DFT results

DFT-HSE06 gives S substituting for O (site 4 of 6) in P2WO8 [P-1] (1 in 32) (remark: doubtful: it includes the strain energy of another functional's geometry) a substitution energy of 3.8 eV.
DFT-r2SCAN predicts that substitutional bromine on the oxygen site (site 2 of 5) in Li$_{4}$MoO$_{5}$ [P-1, no. 2] (substitution level 1/20) (remark: doubtful) has a substitution energy of 3.5 eV.
PET-OMat-S (machine-learned potential) gives Sb substituting for Ti in Rb2Cu2TiS4 [P42/mcm] (1 in 4) a substitution energy of 5.3 eV.
DFT-r2SCAN predicts that Gd substituting for Sr (4-fold site) in SrHfO3 [Cmcm] (1 in 8) has a substitution energy of 1.5 eV.